PBEsol predicts that a Li atom occupying an In lattice site (LiIn) in hexagonal YInO3 [P63cm] (site fraction 1/6) has a net spin magnetic moment per cell of 2 μ_B and a largest on-site spin moment of 0.364 μ_B.

MEAM (force field) predicts that Mn6Fe3Co2Ni [Cm] has a polycrystalline shear wave velocity of 2.503 km s⁻¹ and a Debye temperature ΘD from the average sound velocity of 368.6 K.

PET-MAD-S 1.6 (machine-learned potential) predicts that a (100) slab of Pt5In [C2/m] (9.2 Å slab) has a γ_surf of 1.4 J/m².

HSE06 predicts that a neutral Ba vacancy in Ba2Lu2O5 [Ima2] (36-atom cell) (remark: doubtful) has a net spin magnetic moment per cell of 2 μ_B.